| formula | system | theory | remark | molar fraction at a saturation vapour pressure of 1 Torr |
|---|---|---|---|---|
| gaseous Cd2(S2CNEt2)4 in the saturated vapor over solid Cd2(S2CNEt2)4 | crystal of discrete molecules packed in P21/c, 2 f.u. in the primitive cell | PBE0-D4//rev-vdW-DF2 | the same calculation in rev-vdW-DF2 missed its lab check on differences between like compounds; melting and decomposition are ignored; this method overstates metal-organics' vapor pressures, on average over tenfold | 0.0013 |
| gaseous GaBr3 in the saturated vapor over solid Ga2Br6 | crystal of discrete molecules packed in P21/c, 2 f.u. in the primitive cell | r2SCAN+rVV10//rev-vdW-DF2 | the same calculation in rev-vdW-DF2 missed its lab check on differences between like compounds; melting and decomposition are ignored; a very soft mode may overstate the entropy and pressure | 0.046 |
| gaseous Al2(C7H13N2)2(Me)4 in the saturated vapor over solid Al2(C7H13N2)2(Me)4 (C7H13N2 has SMILES CC(C)[N-]C1=NCCC1) | crystal of discrete molecules packed in P21/c, 2 f.u. in the primitive cell | PBE0-D4//rev-vdW-DF2 | the same calculation in rev-vdW-DF2 missed its lab check on differences between like compounds; melting and decomposition are ignored; this method overstates metal-organics' vapor pressures, on average over tenfold | 0.025 |
| gaseous AlC12H27O3 in the saturated vapor over solid Al2(OtBu)6 | molecular crystal, space group P-1, 1 formula unit per primitive cell, hypothetical packing copied from the In analogue, an ordered model of a disordered crystal | rev-vdW-DF2 | this method missed its lab check on differences between like compounds; melting and decomposition are ignored; this method overstates metal-organics' vapor pressures, on average over tenfold; this functional's sublimation energies depend on the pseudopotentials | 1.9e-08 |
| gaseous Sn(Me)3(OH) in the saturated vapor over solid Sn(Me)3(OH) | chain structure, space group P21, an ordered model of a disordered crystal | r2SCAN-D4//rev-vdW-DF2 | the same calculation in rev-vdW-DF2 missed its lab check on differences between like compounds; melting and decomposition are ignored; this method overstates metal-organics' vapor pressures, on average over tenfold | 1 |
| gaseous AlC6Cl2H11O in the saturated vapor over solid Al2(C6H11O)2Cl4 (C6H11O has SMILES [O-]C1CCCCC1) | P-1 molecular crystal with 1 formula unit in the primitive unit cell | PBE0-D4//rev-vdW-DF2 | the same calculation in rev-vdW-DF2 missed its lab check on differences between like compounds; melting and decomposition are ignored; this method overstates metal-organics' vapor pressures, on average over tenfold | 6.5e-14 |
| gaseous Nb4Cl16F4 in the saturated vapor over solid Nb4Cl16F4 | P-1 molecular crystal with 1 formula unit in the primitive unit cell | PBE0-D4//rev-vdW-DF2 | the same calculation in rev-vdW-DF2 missed its lab check on differences between like compounds; melting and decomposition are ignored | 2.6e-07 |
| gaseous Zr2F8 in the saturated vapor over solid ZrF4 | framework structure, space group P42/m, 8 formula units per primitive cell | r2SCAN-D4//rev-vdW-DF2 | the same calculation in rev-vdW-DF2 missed its lab check on differences between like compounds; melting and decomposition are ignored | 0.00057 |
| gaseous W2Cl8O2 in the saturated vapor over solid WOCl4 | chain structure, space group I4, 1 formula unit per primitive cell | PBE0-D4//rev-vdW-DF2 | the same calculation in rev-vdW-DF2 missed its lab check on differences between like compounds; melting and decomposition are ignored | 1.6e-05 |
| gaseous Be(BH4)2 in the saturated vapor over solid Be(BH4)2 | chain-type crystal, SG I41cd, 8 f.u./primitive cell | PBE0-D4//rev-vdW-DF2 | the same calculation in rev-vdW-DF2 missed its lab check on differences between like compounds; melting and decomposition are ignored | 1 |
| gaseous CuC10H17N2 in the saturated vapor over solid Cu2(C10H17N2)2 (C10H17N2 has SMILES CC1(C)CC2CC(C)(C)[N-]C2=N1) | molecular crystal, space group 61 (Pbca), unit cell of 4 formula units | rev-vdW-DF2 | this method missed its lab check on differences between like compounds; melting and decomposition are ignored; this method overstates metal-organics' vapor pressures, on average over tenfold; this functional's sublimation energies depend on the pseudopotentials | 1.2e-19 |
| gaseous Al2Br6 in the saturated vapor over solid Al2Br6 | crystal of discrete molecules packed in P21/c, 2 f.u. in the primitive cell | r2SCAN+rVV10//rev-vdW-DF2 | the same calculation in rev-vdW-DF2 missed its lab check on differences between like compounds; melting and decomposition are ignored; a very soft mode may overstate the entropy and pressure | 1 |
| gaseous GaC12H25N2 in the saturated vapor over solid Ga2(C8H15N2)2(Et)4 (C8H15N2 has SMILES CCC(C)N=C1CCC[N-]1) | hypothetical molecular crystal built by substitution into the Al analogue's structure, P21/c, 2 f.u. per primitive cell | r2SCAN+rVV10//rev-vdW-DF2 | the same calculation in rev-vdW-DF2 missed its lab check on differences between like compounds; melting and decomposition are ignored | 1 |
| gaseous SnCl2 in the saturated vapor over solid SnCl2 | chain structure, space group Pnma, 4 formula units per primitive cell | rev-vdW-DF2 | this method missed its lab check on differences between like compounds; melting and decomposition are ignored; the crystal's vibrations may need more k-points; this functional's sublimation energies depend on the pseudopotentials | 0.95 |
| gaseous HfC10H30N6Si in the saturated vapor over solid Hf2(C6H18N4Si)2(NMe2)4 (C6H18N4Si has SMILES CN(C)[Si]([N-2])(N(C)C)N(C)C) | crystal of discrete molecules packed in P21/c, 2 f.u. in the primitive cell | rev-vdW-DF2 | this method missed its lab check on differences between like compounds; melting and decomposition are ignored; this method overstates metal-organics' vapor pressures, on average over tenfold; this functional's sublimation energies depend on the pseudopotentials | 2.2e-13 |
| gaseous Zn2(C8H18NO)2(Et)2 in the saturated vapor over solid Zn2(C8H18NO)2(Et)2 (C8H18NO has SMILES CC(CN(C)C)C(C)(C)[O-]) | crystal of discrete molecules packed in P21/c, 2 f.u. in the primitive cell | rev-vdW-DF2 | this method missed its lab check on differences between like compounds; melting and decomposition are ignored; this method overstates metal-organics' vapor pressures, on average over tenfold; this functional's sublimation energies depend on the pseudopotentials | 0.99 |
| gaseous Al2(NiPr2)2H4 in the saturated vapor over solid Al2(NiPr2)2H4 | crystal of discrete molecules packed in C2/c, 2 f.u. in the primitive cell | r2SCAN-D4//rev-vdW-DF2 | the same calculation in rev-vdW-DF2 missed its lab check on differences between like compounds; melting and decomposition are ignored; this method overstates metal-organics' vapor pressures, on average over tenfold; a very soft mode may overstate the entropy and pressure | 1 |
| gaseous Ga2(NiPr2)2H4 in the saturated vapor over solid Ga2(NiPr2)2H4 | hypothetical molecular crystal built by substitution into the Al analogue's structure, C2/c, 2 f.u. per primitive cell | PBE0-D4//rev-vdW-DF2 | the same calculation in rev-vdW-DF2 missed its lab check on differences between like compounds; melting and decomposition are ignored; this method overstates metal-organics' vapor pressures, on average over tenfold; a very soft mode may overstate the entropy and pressure | 1 |
| gaseous AlC6H16NO in the saturated vapor over solid Al2(C4H10NO)2(Me)4 (C4H10NO has SMILES CNCCC[O-]) | crystal of discrete molecules packed in P21/c, 2 f.u. in the primitive cell | r2SCAN+rVV10//rev-vdW-DF2 | the same calculation in rev-vdW-DF2 missed its lab check on differences between like compounds; melting and decomposition are ignored | 0.72 |
| gaseous Rh4F20 in the saturated vapor over solid Rh4F20 | crystal of discrete molecules packed in P21/c, 2 f.u. in the primitive cell | rev-vdW-DF2 | this method missed its lab check on differences between like compounds; melting and decomposition are ignored; the crystal's vibrations may need more k-points; a free molecule has an imaginary mode; a free molecule's electronic state is unsure; this functional's sublimation energies depend on the pseudopotentials | 1 |
| gaseous Ti2(C6H15NSi)2(NMe2)4 in the saturated vapor over solid Ti2(C6H15NSi)2(NMe2)4 (C6H15NSi has SMILES CC(C)(C)[Si](C)(C)[N-2]) | crystal of discrete molecules packed in P21/c, 2 f.u. in the primitive cell | rev-vdW-DF2 | this method missed its lab check on differences between like compounds; melting and decomposition are ignored; this method overstates metal-organics' vapor pressures, on average over tenfold; this functional's sublimation energies depend on the pseudopotentials | 1 |
| gaseous Cr2F4O4 in the saturated vapor over solid CrO2F2 | sheet structure in P21/c, primitive cell of 4 formula units | rev-vdW-DF2 | this method missed its lab check on differences between like compounds; melting and decomposition are ignored; the volume may be wrong, to judge by measurements; the crystal's bond lengths may be wrong, to judge by measurements; this functional's sublimation energies depend on the pseudopotentials | 2.7e-36 |
| gaseous CuC7H12N3 in the saturated vapor over solid Cu2(C7H12N3)2 (C7H12N3 has SMILES C1CN=C2[N-]CCCN2C1) | crystal of discrete molecules packed in P21/c, 2 f.u. in the primitive cell | r2SCAN-D4//rev-vdW-DF2 | the same calculation in rev-vdW-DF2 missed its lab check on differences between like compounds; melting and decomposition are ignored; this method overstates metal-organics' vapor pressures, on average over tenfold; a very soft mode may overstate the entropy and pressure | 3.1e-15 |
| gaseous Al2(C6H12NO)2(Me)4 in the saturated vapor over solid Al2(C6H12NO)2(Me)4 (C6H12NO has SMILES CC([O-])=NC(C)(C)C) | molecular crystal, space group C2 | rev-vdW-DF2 | this method missed its lab check on differences between like compounds; melting and decomposition are ignored; this method overstates metal-organics' vapor pressures, on average over tenfold; this functional's sublimation energies depend on the pseudopotentials | 0.0037 |